DFT results

rhombohedral Ga$_{2}$O$_{3}$(01$\bar{1}$2)/Ba$_{2}$ZnBi$_{2}$(010) heterojunction by r2SCAN+rVV10 with HSE06 band edges => valence band lineup (Ga$_{2}$O$_{3}$ measured from Ba$_{2}$ZnBi$_{2}$) -4.05 eV, conduction band lineup (Ga$_{2}$O$_{3}$ measured from Ba$_{2}$ZnBi$_{2}$) 0.551 eV
hexagonal MoS$_{2}$(0001) deposited on LiF(100) by r2SCAN+rVV10 => interfacial work of separation 0.304 J m-2, minimum interfacial distance 2.97 angstrom, dipole potential step across the interface 0.0724 eV
Cu(111) on MgTiO3(0001) (ilmenite structure) by r2SCAN+rVV10 with HSE06 band edges => n-type Schottky barrier height 2.40 eV
Pm-3m PrMg(110) on Pnma PtSi(101) by r2SCAN+rVV10 => interfacial work of separation 3.05 J m-2, minimum interfacial distance 2.64 angstrom, work function difference (PrMg minus PtSi) -1.67 eV
Sn(100) deposited on ZnGeAs$_{2}$(101) by r2SCAN+rVV10 (remark: this method failed a lab check: work of separation) => interfacial work of separation 0.635 J m-2
Ge$_{4}$As$_{2}$Te$_{7}$(0001) deposited on tetragonal HfO$_{2}$(001), lattice match 3 by r2SCAN+rVV10 => interfacial work of separation 0.346 J m-2, minimum interfacial distance 3.05 angstrom, dipole potential step across the interface -0.370 eV
Hf(0001) contact to 1L ZrNCl by r2SCAN+rVV10 (remark: the sheet didn't stay whole) => work per unit area to rigidly separate the interface 1.12 J m-2, vertical distance between the monolayer and the surface 2.53 angstrom, WF of the contact 4.57 eV, ΔE$_{vac}$ on adding the sheet -0.160 eV
Si/Ge$_{0.71875}$Si$_{0.28125}$, coherently strained to (001)-oriented Si by HSE06+SOC => conduction band lineup (Ge0.71875Si0.28125 measured from Si) 0.260 eV, valence band lineup (Si measured from Ge0.71875Si0.28125) -0.752 eV, theoretical bandgap of Si 1.12 eV, theoretical bandgap of Ge0.71875Si0.28125 0.630 eV
Na$_{3}$OCl(110)/BaSiN$_{2}$(010) heterojunction by r2SCAN+rVV10 with HSE06 band edges => valence band lineup (Na$_{3}$OCl measured from BaSiN$_{2}$) -1.52 eV, conduction band lineup (Na$_{3}$OCl measured from BaSiN$_{2}$) -2.00 eV
AlP(110) deposited on NaMgF$_{3}$(001) by r2SCAN+rVV10 => interfacial work of separation 1.28 J m-2, minimum interfacial distance 1.81 angstrom, dipole potential step across the interface 1.76 eV
Ca(001) on top of Ta-ended ε-Fe2N-type Ta$_{2}$N(10$\bar{1}$1) by r2SCAN+rVV10 => interfacial work of separation 2.42 J m-2, adhesion work (no more than twice the surface energy of the metal) 1.10 J m-2, angle of contact 0 deg, interface distance d$_{int}$ 1.73 angstrom
LaN(100) deposited on AlP(100), lattice match 2 by r2SCAN+rVV10 => interfacial work of separation 2.06 J m-2, minimum interfacial distance 1.84 angstrom, dipole potential step across the interface -2.58 eV
Er3AlC [Pm-3m] by DFT-r2SCAN => E$_{form}$ -0.57 eV/atom
I4/mmm Mn2Au(001) on Fm-3m ScAs(100) by r2SCAN+rVV10 => interfacial work of separation 1.71 J m-2, minimum interfacial distance 2.39 angstrom, work function difference (Mn$_{2}$Au minus ScAs) -0.383 eV
Sr$_{3}$P$_{2}$O$_{8}$(0001)/SmSF(001) heterojunction by r2SCAN+rVV10 with HSE06 band edges (remark: 4f levels left out) => valence band lineup (Sr$_{3}$P$_{2}$O$_{8}$ measured from SmSF) 0.986 eV, conduction band lineup (Sr$_{3}$P$_{2}$O$_{8}$ measured from SmSF) 6.48 eV
Pm-3m ScAl3(100) on F-43m GaSb(100) by r2SCAN+rVV10 with HSE06 band edges (remark: this method failed a lab check: a barrier's change between two metals on one substrate) => n-type Schottky barrier height 0.473 eV, p-type Schottky barrier height 0.141 eV
beta-gallium sesquioxide [C2/m, no. 12] by DD-r2SCANH with spin-orbit coupling => theoretical band gap 5.50 eV; vs expt.: band gap 4.7 eV (β, approximate)
Hg$_{0.25}$Mg$_{0.75}$Se$_{0.6875}$Te$_{0.3125}$/In$_{0.1875}$Al$_{0.8125}$As$_{0.375}$Sb$_{0.625}$, coherently strained to (110)-oriented GaSb by HSE06+SOC (remark: this method failed a lab check: barrier for electrons) => conduction band lineup (In$_{0.1875}$Al$_{0.8125}$As$_{0.375}$Sb$_{0.625}$ measured from Hg$_{0.25}$Mg$_{0.75}$Se$_{0.6875}$Te$_{0.3125}$) 0.596 eV
Co$_{2}$FeGa(111) deposited on PtSn$_{2}$(111) by r2SCAN+rVV10 => interfacial work of separation 2.77 J m-2, minimum interfacial distance 2.49 angstrom, work function difference (Co$_{2}$FeGa minus PtSn$_{2}$) -0.191 eV
Ga$_{3}$O$_{3}$(PO$_{4}$) [R3m, no. 160] by DFT-r2SCAN => bulk elastic modulus 174 GPa
TiN(100) deposited on Cu$_{2}$ZnSiS$_{4}$(010) by r2SCAN+rVV10 (remark: this method failed a lab check: work of separation) => interfacial work of separation 0.656 J m-2
AuSn(10$\bar{1}$1) contact on Cu$_{2}$HgSiTe$_{4}$(001) by r2SCAN+rVV10 with HSE06 band edges (remark: this method failed a lab check: a barrier's change between two metals on one substrate) => n-type Schottky barrier height -0.0133 eV, p-type Schottky barrier height 0.707 eV
Ta4FeGa [P4/mcc] by DFT-r2SCAN => theoretical band gap 0.00 eV
NiSi$_{2}$(110) deposited on CaBr$_{2}$(110) by r2SCAN+rVV10 (remark: this method failed a lab check: work of separation) => interfacial work of separation 0.222 J m-2